Computed values

thermal ALD of RuAl on Al-terminated RuAl(100) from [RuCl2(CO)3]2, then AlCl3, then H2, doses: 10 Pa for 2 s then 100 Pa for 10 s then 100 Pa for 10 s, with 5 s purges by a mean-field microkinetic model on r²SCAN+rVV10//rev-vdW-DF2 (worse than guessing on published processes) (remark: this model missed its lab check; growth from the precursor alone may be false; the model has no sink for the precursor's carbon, so any that stays limits growth; no growth of RuAl, with solid C favoured; that may be false, as this functional puts deposition too far uphill; not yet steady) => net Al growth per cycle (300 °C) 0.00 atoms/nm², net Ru growth per cycle (300 °C) 0.021 atoms/nm²
RhAl-on-RhAl(110) thermal ALD (Al/Rh-terminated starting surface, RhH(PF3)4 pulse, then AlCl3 pulse, then H2 pulse), doses: 10 Pa for 2 s then 100 Pa for 10 s then 100 Pa for 10 s, with 5 s purges by a mean-field microkinetic model on rev-vdW-DF2 (worse than guessing on published processes) (remark: this model missed its lab check; growth from the precursor alone may be false; no growth of RhAl, with solid RhP2 favoured; that may be false, as this functional puts deposition too far uphill) => net Al growth per cycle (200 °C) 0.00 atoms/nm², net Rh growth per cycle (200 °C) 0.00 atoms/nm²
thermal atomic layer deposition of IrAl from IrCl(CO)3 followed by AlH(CH3)2 on the mixed Al/Ir-terminated IrAl(110) surface, doses: 10 Pa for 2 s then 100 Pa for 10 s, with 5 s purges by a mean-field microkinetic model on rev-vdW-DF2 (worse than guessing on published processes) (remark: this model missed its lab check; growth from the precursor alone may be false; the model has no sink for the precursor's carbon, so any that stays limits growth; saturation is unsure, as dense layers rebuild the surface; unlimited, CVD-like growth from an endless supply of gas, off the film's composition, with solid C favoured; the co-reactant alone keeps depositing its own metal) => net Al growth per cycle (400 °C) 140 atoms/nm², net Ir growth per cycle (400 °C) 71 atoms/nm²